Simulation summary

beta-Ga<sub>2</sub>O<sub>3</sub>, Ta atom occupying a Ga lattice site (Ta<sub>Ga</sub>), charge +1, spin 1/2, on the Ga site with 6 O at a mean 2.00 Å, about Cs symmetry, nucleus: Ta with 6 O at 1.97 to 2.14 Å, part of the defect and with the most spin
functional: HSE06
remark: transition-metal guests' couplings missed their lab check; sensitive to the k-mesh; much of the isotropic part may be the PAW potential's error; the PAW potential made test molecules' isotropic parts too large; rough, as it's sensitive to the k-mesh; the orbital term is left out, and may be large; the isotropic part lacks core polarization; in a test radical the isotropic part was over 25% off the all-electron value
smallest-magnitude principal value of the ¹⁸¹Ta hyperfine coupling tensor: -103 MHz
intermediate-magnitude principal value of the ¹⁸¹Ta hyperfine coupling tensor: -111 MHz
largest-magnitude principal value of A(¹⁸¹Ta): -330 MHz